Computed values

PBEsol gives V$_3$Mn in P4/mmm, No. 123 an elastic modulus C$_{13}$ of 144.3 GPa, an elastic modulus C$_{33}$ of 371.3 GPa, an elastic modulus C$_{44}$ of 75.84 GPa, a ν$_H$ of 0.325, an isotropic aggregate V$_P$ of 7.006 km s⁻¹ and a transverse wave speed c$_T$ in a polycrystalline solid of 3.569 km s⁻¹.

WC predicts that MgCd7SSe7 in P3m1 has a m$_e$* of 0.08 mₑ.

PBEsol gives PdIn$_2$ in Fm-3m, No. 225 (remark: without LO-TO splitting) a highest optical phonon frequency at Γ of 154 cm^-1.

PET-OMat-S (machine-learned potential) gives CaPtTe in I41md a K$_0$ of 63 GPa.

r2SCAN+rVV10 gives MoFe$_2$AlN in P4/mmm, No. 123 a net spin moment of 0.81 μB/atom.

PBEsol+U predicts that Ni2PbO4 in Fd-3m has a net spin moment of 0.57 μB/atom.

PET-OMAD-S (machine-learned potential) gives AuCu2Zn in I4/mmm a K$_0$ of 140 GPa.

PBEsol predicts that ZrMoZn$_4$ in F-43m, No. 216 (biaxial ε$_∥$ = +0.5%, (111) plane) has a lowest q = 0 optical phonon frequency ν$_{opt}$ (minus sign if imaginary) of 98.08 cm^-1.

r2SCAN+D3(BJ) gives HfTiPtSe$_6$ in P3m1, No. 156 a ΔH$_f$ of -1.09 eV per atom.

vdW-DF-cx gives SnPbGe$_4$ in Imm2, No. 44 (remark: without LO-TO splitting) a highest optical phonon frequency at Γ of 264 cm^-1.

r2SCAN+D4 predicts that KNa$_2$H$_3$F$_6$ in C2/m, No. 12 has a maximum zone-centre phonon frequency ω$_{max}$ of the modelled cell of 1451 cm^-1 and a mixing enthalpy with respect to R-3m KHF$_2$ and R-3m NaHF$_2$ of 5.641 meV atom⁻¹.

HSE06 gives ZrSi$_3$CGe$_3$ in R3m, No. 160 a ΔH$_f$ of 0.01 eV per atom.

vdW-DF2 predicts that K$_2$NaCaF$_6$ in Fm-3m, No. 225 (pressurized to 6 GPa) has a lowest q = 0 optical phonon frequency ν$_{opt}$ (minus sign if imaginary) of -108.7 cm^-1.

optPBE-vdW gives BeZnTe2 in P3m1 an orientationally averaged effective hole mass (harmonic average) of 0.302 mₑ, a G$_{VRH}$ of 27.57 GPa, a VRH Young's modulus of 69.36 GPa, an elastic modulus C$_{11}$ of 85.29 GPa and an elastic modulus C$_{12}$ of 31.78 GPa.

HSE06 predicts that ordered Zn$_{0.5}$Cd$_{0.5}$Ga$_2$O$_4$ in C2/m, No. 12 has a lattice parameter a of 10.26 Å, a unit cell dimension b of 6.047 Å, a lattice parameter c of 5.906 Å, a ρ of 6.407 g/cc, an average nearest-neighbour interatomic distance of 1.930 Å and a lattice angle β of the conventional cell of 124.2 degrees.

HISS predicts that Mg2CdZn2O5 in I-4m2 (remark: without LO-TO splitting) has a highest optical phonon frequency at Γ of 668 cm^-1.

MS2 gives Ca4CuZn in P4/mmm (remark: doubtful: it includes the strain energy of another functional's geometry) a ΔH$_f$ of -0.03 eV per atom.

PBEsol gives L21 VRu$_2$Si (remark: not the ground state) a volume of 12.7 Å³/atom.

SOGGA predicts that CsMgH$_2$F in P4/mmm, No. 123 has an elastic modulus C$_{13}$ of 30.16 GPa, an elastic modulus C$_{33}$ of 97.31 GPa, an elastic modulus C$_{44}$ of 45.99 GPa, a ν$_H$ of 0.193, an isotropic aggregate V$_P$ of 4.747 km s⁻¹ and a transverse wave speed c$_T$ in a polycrystalline solid of 2.926 km s⁻¹.

r2SCAN predicts that ordered ZnS$_{0.5}$Se$_{0.5}$ in P-4m2, No. 115 (biaxial ε$_∥$ = +2.4%, (001) plane) (remark: doubtful: two programs disagree under PBEsol) has a lowest q = 0 optical phonon frequency ν$_{opt}$ (minus sign if imaginary) of 66.37 cm^-1.

PBEsol predicts that In$_2$B$_2$PSbAs$_2$ in Pm, No. 6 has a K$_0$ of 75 GPa.

PBEsol predicts that Pd3S2 in R32 has an electronic DOS in a window of about ±0.2 eV centered on the Fermi energy of 0.335 states/eV per atom.

HSE06 predicts that BaAg$_2$Se$_2$ in I4/mmm, No. 139 has a calculated smallest direct gap of 1.535 eV.

HSE06 predicts that Rb$_2$AuCuS$_2$ in C2/m, No. 12 has a calculated energy gap of 2.46 eV.

PBEsol predicts that Ga$_3$Al$_2$Bi$_3$Sb$_2$ in C2, No. 5 (biaxial ε$_∥$ = +0.8%, (001) plane) has a strain energy per atom of 0.899 meV atom⁻¹ and an avg. in-plane stress (+ = tension) of 0.608 GPa.

HSEsol gives RuPt in P4/mmm, No. 123 a lowest q = 0 optical phonon frequency ν$_{opt}$ (minus sign if imaginary) of 168.9 cm^-1.

GFN1-xTB (tight binding) predicts that ordered Ga$_{0.75}$Al$_{0.25}$As$_{0.75}$Sb$_{0.25}$ in Amm2, No. 38 has a volume of 24.6 Å³/atom.

PBEsol predicts that Sr$_2$CdO$_3$ in I4/mmm, No. 139 (pressurized to 16 GPa) has an average ε$_∞$ of 4.699, a directionally averaged long-wavelength refractive index of 2.168 and an optical anisotropy Δn (n$_e$ − n$_o$) of 0.009.

PET-MAD-S 1.6 (machine-learned potential) predicts that Ag$_2$CuAl in P4mm, No. 99 (remark: doubtful: it relaxed to a cell whose proportions differ from the given one's by over 8%) has a K$_0$ of 98 GPa.

HSE06 predicts that Nb6RhAu in Pm-3 (remark: without LO-TO splitting) has a highest optical phonon frequency at Γ of 289 cm^-1.

SevenNet-l3i5 (machine-learned potential) predicts that RbKCaH$_4$ in I4mm, No. 107 has a ΔH$_f$ of -0.32 eV per atom.

LDA gives RbMgSb in P4/nmm, No. 129 a m$_e$* of 0.27 mₑ.